Computed values

When the gas-phase reaction SiCl(CH3)3 + Si(OSiH3)3 → Si(CH3)3 + SiCl(OSiH3)3 (second reactant: a molecular model of an E′ centre, which is a threefold Si with an unpaired electron; surface modeled: silica) is calculated with PBE0-D3(BJ)//ωB97X-D3(BJ) (remark: not checked against measurements), the activation enthalpy at 298 K (from separated reactants, doublet path) is 45.8 kJ/mol. We ran hybrid DFT (HSE06) on RuYSi (Pnma, orthorhombic) (r2SCAN cell and atomic positions, with c > a > b) and found that its product ρλ of resistivity and mean free path (constant mean free path, along a) is 32.3 ×10⁻¹⁶ Ω m², its product ρλ of resistivity and mean free path (constant mean free path, along b) is 13.1 ×10⁻¹⁶ Ω m², its product ρλ of resistivity and mean free path (constant mean free path, along c) is 18.2 ×10⁻¹⁶ Ω m² and its product ρλ of resistivity and mean free path (constant mean free path, from the conductivity's mean over directions) is 18.5 ×10⁻¹⁶ Ω m².